Calculated properties

NaO in Pm-3m was studied in AM05, where its density of states within about 0.4 eV of the Fermi energy equals 1.141 states/eV per atom and its ΔE relative to P-62m equals 461.2 meV atom⁻¹.

K4CrPtF12 in R-3m was studied in GGA-PBEsol (remark: doubtful), where its density of states within about 0.4 eV of the Fermi energy equals 0.220 states/eV per atom and its electron spin polarization in an energy window around E_F equals 96.54 %.

Within r²SCAN, Ag3CuIn8 in #21 (ε_[100] = -0.8%, uniaxial) is found to have a density of states within about 0.4 eV of the Fermi energy of 0.349 states/eV per atom and a uniaxial stress (tension positive) of -0.374 GPa.

Within GGA-PBE, W3VS2Se6 in Pm (remark: doubtful) is found to have a density of states within about 0.4 eV of the Fermi energy of 0.266 states/eV per atom.

Within GGA-PBEsol, GeSiCSn in #8 is found to have a density of states within about 0.4 eV of the Fermi energy of 0.187 states/eV per atom.

ordered Hf0.5Zr0.5Mo2N3 in #149 ((0001) plane strained biaxially by +0.5%) was studied in GGA-PBE, where its density of states within about 0.4 eV of the Fermi energy equals 0.324 states/eV per atom.

CaHf4O8 in #166 was studied in r²SCAN, where its density of states within about 0.4 eV of the Fermi energy equals 0.288 states/eV per atom.

Pt6TeSe5 in R32 was studied in GGA-PBEsol, where its density of states within about 0.4 eV of the Fermi energy equals 0.526 states/eV per atom.

Within GGA-PBEsol, YFeNi4Se8 in F-43m (at 6 GPa) is found to have a density of states within about 0.4 eV of the Fermi energy of 0.703 states/eV per atom, an electron spin polarization in an energy window around E_F of -15.88 % and a largest atomic spin magnetic moment of 2.575 μB.

Within GGA-PBEsol, Y5Al3N8 in #12 (fixed Sc5Al3N8 cell) is found to have a density of states within about 0.4 eV of the Fermi energy of 0.079 states/eV per atom.

GaY2As3 in #63 (under 6 GPa) was studied in LDA, where its density of states within about 0.4 eV of the Fermi energy equals 0.235 states/eV per atom.

Within GGA-PBE, NiCu8Sb3 in #119 (remark: doubtful) is found to have a density of states within about 0.4 eV of the Fermi energy of 0.374 states/eV per atom.

FeNi2O4 in #227 (under biaxial strain of +1.6% in the (001) plane, other dimensions fixed) was studied in GGA-PBEsol (remark: doubtful), where its density of states within about 0.4 eV of the Fermi energy equals 0.858 states/eV per atom.

Within GGA-PBEsol, HfZr4V2N7 in #8 (under biaxial strain of +2% in the (001) plane, other dimensions fixed) is found to have a density of states within about 0.4 eV of the Fermi energy of 0.447 states/eV per atom, an E_strain of 16.37 meV atom⁻¹ and an average in-plane normal stress (+ tensile, − compressive) of 11.59 GPa.

W5Mo2N7 in #187 (under 6 GPa) was studied in r²SCAN, where its density of states within about 0.4 eV of the Fermi energy equals 0.504 states/eV per atom.

TaMo3Se8 in #187 ((0001) plane strained biaxially by -1.6%) was studied in PBE+D3(BJ) (remark: doubtful), where its density of states within about 0.4 eV of the Fermi energy equals 0.216 states/eV per atom.

Within rev-vdW-DF2, MoTiSe3Te in #11 (ε_[100] = +0.5%, uniaxial) is found to have a density of states within about 0.4 eV of the Fermi energy of 0.351 states/eV per atom, an E_strain of 0.201 meV atom⁻¹ and a uniaxial stress (tension positive) of 0.588 GPa.

MoCr3O8 in #10 (ε_[001] = -2.4%, uniaxial) was studied in GGA-PBEsol, where its density of states within about 0.4 eV of the Fermi energy equals 0.357 states/eV per atom, its electron spin polarization in an energy window around E_F equals 55.70 %, its largest atomic spin magnetic moment equals 2.301 μB, its E_strain equals 2.973 meV atom⁻¹ and its uniaxial stress (tension positive) equals -3.842 GPa.

CoGa3 in #136 (ε_[001] = -1.5%, uniaxial) was studied in GGA-PBE (remark: doubtful: the average over energy may be far from the value at the Fermi level itself, and can even change the other way), where its density of states within about 0.4 eV of the Fermi energy equals 0.376 states/eV per atom.

CoGe2 in Cmce (+1% biaxial strain in the (001) plane, other dimensions held) was studied in AM05, where its density of states within about 0.4 eV of the Fermi energy equals 0.433 states/eV per atom.

RuCo2NiSi8 in #10 ((100) plane strained biaxially by -1.2%) was studied in GGA-PBE, where its density of states within about 0.4 eV of the Fermi energy equals 0.358 states/eV per atom, its E_strain equals 2.799 meV atom⁻¹ and its average in-plane normal stress (+ tensile, − compressive) equals -2.825 GPa.

Within r²SCAN+rVV10, Mo3SnS8 in #25 ((010) plane strained biaxially by +2.4%) (remark: doubtful: the average over energy may be far from the value at the Fermi level itself, and can even change the other way) is found to have a density of states within about 0.4 eV of the Fermi energy of 0.199 states/eV per atom.

Within WC, TiHf2NbO8 in Cmm2 is found to have a density of states within about 0.4 eV of the Fermi energy of 0.398 states/eV per atom, an electron spin polarization in an energy window around E_F of 52.37 % and a largest atomic spin magnetic moment of 0.455 μB.

Si3C in #156 (under 4.5 GPa) was studied in GFN1-xTB (tight binding), where its density of states within about 0.4 eV of the Fermi energy equals 0.133 states/eV per atom.